| crystal | space group | case | theory | remark | result | measured |
|---|---|---|---|---|---|---|
| BeZn2SeTe2 | P3m1 | - | TPSSh | - | computed band gap 1.69 eV | - |
| C7H6FN3O4S2 | P1 | - | HSE06+D3 | - | maximum first-shell bond length around nitrogen 1.295 Å | - |
| BaCr2O5 | Pmmn | +4.5% strain applied along the [001] axis | r2SCAN | - | net spin moment 0.00 μB per atom | - |
| KBa2BiO5 | Immm | under biaxial strain of -1.5% in the (010) plane, other dimensions fixed | r2SCAN | - | strain energy 5.696 meV per atom; average in-plane stress (tensile positive) -3.352 GPa | - |
| Ta5Nb3Mn4In4 | I4mm | at a pressure of 5 GPa | r2SCAN | - | relative change in volume ΔV/V0 -2.812 % | - |
| Pt2PdNi4 | C2/m | ferromagnetic configuration | r2SCAN | - | density of states within about 0.4 eV of the Fermi energy 1.058 states/eV per atom; spin polarisation in the vicinity of the Fermi level -64.70 %; largest on-site spin moment 0.868 μB | - |
| 87R-SiC | R3m | +1.6% biaxial strain parallel to (0001) | LDA | - | computed minimum vertical band gap 3.031 eV | unstrained SiC (cubic, F-43m): smallest direct gap = 6.0 eV (300 K) |
| CsH3Zn2S2O10 | C2/m | - | r2SCAN | - | mean atomic volume 12.6 Å³/atom | - |
| Y2Cu4As5 | I4/mmm | - | r2SCAN | - | D_calc 6.855 g/cc; ⟨dNN⟩ 2.604 Å; a-axis length 3.932 Å; lattice constant c 25.27 Å; mean first-shell distance ⟨R⟩ for the As site 2.681 Å | - |
| Sb2Ga2PAs3 | F-43m | - | LDA | - | density of states within about 0.4 eV of the Fermi energy 0.523 states/eV per atom | - |
| NiPS3 | C2/m | - | LDA | doubtful: the gap is so narrow that the bands may be inverted | electron band mass 1.17 m0 | - |
| NbCoGa | P-62m | - | PBEsol | - | D_calc 8.906 g/cc; ⟨dNN⟩ 2.484 Å; a-axis length 6.641 Å; lattice constant c 3.245 Å; average distance from the Ga site to its 12 nearest neighbors 2.727 Å | - |
| ordered AlAs0.8Sb0.2 | I-4 | - | r2SCAN+D3(BJ) | - | formation energy per atom -0.52 eV per atom | - |
| Nb2Ir3Zn | P4/mmm | - | PBEsol+DMFT | - | computed band gap 0.00 eV | - |
| IrSi | Pm-3m | using the CoSi cell parameters | PBEsol | - | density of states within about 0.2 eV of the Fermi energy 0.912 states/eV per atom; mean magnitude of the group velocity on the Fermi surface 3.996 10⁵ m/s; single-crystal elastic constant C11 420.7 GPa; single-crystal elastic constant C12 890.5 GPa; single-crystal elastic constant C44 292.2 GPa | - |
| MgHg2SSe2 | P3m1 | - | HSE06 | doubtful: it includes the strain energy of another functional's geometry | formation energy per atom -0.48 eV per atom | - |
| C6H3F3 | C2/c | - | mBEEF | - | electron band mass 3.25 m0 | - |
| InGa2AlSb4 | I-4 | - | LDA | - | computed band gap 0.37 eV | - |
| MnGa | I-4m2 | - | TASK | not the ground state | net spin moment 0.00 μB per atom | - |
| Sc5OsPd4 | P4/mmm | - | PBEsol | - | formation energy per atom -0.82 eV per atom | - |
| Nb2Cr2CN2 | Imm2 | - | r2SCAN+rVV10 | doubtful: it includes the strain energy of another functional's geometry | formation energy per atom -0.65 eV per atom | - |
| Cs2InBiI6 | R3 | - | HSE06 | - | computed minimum vertical band gap 1.308 eV; direction-averaged hole mass mh (harmonic mean) 0.126 m0 | - |
| YMn3Al3GaO12 | R-3 | FM configuration | AM05 | - | net spin moment 0.60 μB per atom | - |
| Cu2CdSnSeTe3 | Cm | -2% strain applied along the [100] axis | r2SCAN | - | maximum first-shell bond length around tellurium 2.827 Å; strain averaged over the two transverse directions 0.618 % | - |